Calculated properties

1. Al₆CuOs₃ (P4/mmm): r²SCAN enthalpy of formation -0.54 eV per atom
2. Cu₂O₆RhTi (Ibca): r²SCAN largest site-resolved magnetic moment 0.61 μB, saturation magnetic polarisation Js 0.00 T, ferromagnetic stabilization energy relative to the lowest competing magnetic order -7 meV per magnetic atom